First-principles data

Formula; Space group; Functional; Mean voltage with Li down to 0.05 V [V]; Capacity for Li down to 0.05 V [mAh/g]; Change of volume with Li down to 0.05 V [%]
MnPa2O6; C2/c; r2SCAN; 0.38; 525; 80
LaSc2S4; Cmcm; r2SCAN+rVV10; 0.34; 450; 61
uranium dioxide; Cmce; r2SCAN; 0.20; 397; 65
U2TiO6; Ccce; r2SCAN; 0.33; 519; 73
MnSc4S5; I4/m; r2SCAN+rVV10; 0.27; 678; 95
CuTaO3; R-3c; r2SCAN; 0.97; 596; 99